Computed values

DFT (r2SCAN) run on CuCo2Te4 (Fd-3m) finished: density of states within about 0.4 eV of the Fermi energy = 0.325 states/eV per atom
DFT (r2SCAN) run on Ti4FeS8 (C2/m), at 2.5 GPa finished: density of states within about 0.4 eV of the Fermi energy = 0.439 states/eV per atom
WC run on Y5Sb3 (P63/mcm) finished: density of states within about 0.4 eV of the Fermi energy = 0.760 states/eV per atom
PBEsol+D3(BJ) run on CdTe5 (Pmna), uniaxial strain ε = +1% along [010] finished: density of states within about 0.4 eV of the Fermi energy = 0.510 states/eV per atom
DFT (r2SCAN) run on cadmium germanium arsenide (CdGeAs2) (Amm2), +2% (001) biaxial strain, out-of-plane dimension fixed finished: density of states within about 0.4 eV of the Fermi energy = 0.278 states/eV per atom
DFT (PBEsol) run on SnGeSi (Pmm2), +1.5% uniaxial strain along [001] finished: density of states within about 0.4 eV of the Fermi energy = 0.117 states/eV per atom, energy difference ΔE with respect to the unstrained lattice = 1.166 meV atom⁻¹, uniaxial tensile stress (negative in compression) = 0.933 GPa
DFT (PBEsol) run on MnFeNi2 (Cmmm), (100)-plane biaxial strain: +1.2% finished: density of states within about 0.4 eV of the Fermi energy = 1.045 states/eV per atom, largest on-site spin moment = 2.860 Bohr magnetons, energy difference ΔE with respect to the unstrained lattice = 4.024 meV atom⁻¹, direction-averaged in-plane stress σip (positive for tension) = 4.871 GPa
DFT (PBEsol) run on Nb2CN (Fd-3m) finished: density of states within about 0.4 eV of the Fermi energy = 0.368 states/eV per atom
DFT (r2SCAN) run on HfWN2 (P-6), +0.75% biaxial strain in the (0001) plane finished: density of states within about 0.4 eV of the Fermi energy = 0.148 states/eV per atom, energy difference ΔE with respect to the unstrained lattice = 2.430 meV atom⁻¹, direction-averaged in-plane stress σip (positive for tension) = 4.845 GPa
WC run on Co5CuSn6 (P-3m1) finished: density of states within about 0.4 eV of the Fermi energy = 0.808 states/eV per atom
DFT (LDA) run on TaTi2C2Si (P-6m2) (remark: doubtful: the average over energy may be far from the value at the Fermi level itself, and can even change the other way) finished: density of states within about 0.4 eV of the Fermi energy = 0.355 states/eV per atom
DFT (PBE) run on Ti3C2Ge (P63/mmc), (0001)-plane biaxial strain: +2.4% finished: density of states within about 0.4 eV of the Fermi energy = 0.332 states/eV per atom, energy difference ΔE with respect to the unstrained lattice = 16.56 meV atom⁻¹, direction-averaged in-plane stress σip (positive for tension) = 8.721 GPa
DFT (r2SCAN) run on Hf3Ta3BC5 (Cm), (001)-plane biaxial strain: +1.6% finished: density of states within about 0.4 eV of the Fermi energy = 0.247 states/eV per atom
RPBE run on C14 HfFe2, at 5 gigapascals finished: density of states within about 0.4 eV of the Fermi energy = 0.772 states/eV per atom, spin polarisation near the Fermi level = -6.04 %, largest on-site spin moment = 1.823 Bohr magnetons
PBE+D3(BJ) run on HfNbSn2Se8 (Cm) finished: density of states within about 0.4 eV of the Fermi energy = 0.325 states/eV per atom
DFT (PBEsol) run on Pt2SeTe3 (Pm) finished: density of states within about 0.4 eV of the Fermi energy = 0.343 states/eV per atom, total-energy difference E − E(ordered Cm) = -1.297 meV atom⁻¹
rev-vdW-DF2 run on Ta5MoN6 (Pmm2) finished: density of states within about 0.4 eV of the Fermi energy = 0.195 states/eV per atom
DFT (LDA) run on PbCO4 (P4/nbm) finished: density of states within about 0.4 eV of the Fermi energy = 0.567 states/eV per atom
DFT (r2SCAN) run on HfZr2N3 (C2/m), uniaxial strain ε = -2% along [001] finished: density of states within about 0.4 eV of the Fermi energy = 0.309 states/eV per atom, energy difference ΔE with respect to the unstrained lattice = 5.583 meV atom⁻¹, uniaxial tensile stress (negative in compression) = -7.486 GPa
LAK run on CsK2 (P63/mmc) finished: density of states within about 0.4 eV of the Fermi energy = 0.786 states/eV per atom
DFT (PBE) run on Ga7N3As3P (R3m) finished: density of states within about 0.4 eV of the Fermi energy = 0.112 states/eV per atom
TPSS run on AlB5P6 (Amm2) finished: density of states within about 0.4 eV of the Fermi energy = 0.058 states/eV per atom
DFT (r2SCAN) run on Zr2Fe3Ge (P63/mmc), -3.6% (0001) biaxial strain, out-of-plane dimension fixed finished: density of states within about 0.4 eV of the Fermi energy = 0.438 states/eV per atom, spin polarisation near the Fermi level = 4.52 %, largest on-site spin moment = 2.072 Bohr magnetons
WC run on PtSb2 (P-3m1) finished: density of states within about 0.4 eV of the Fermi energy = 0.509 states/eV per atom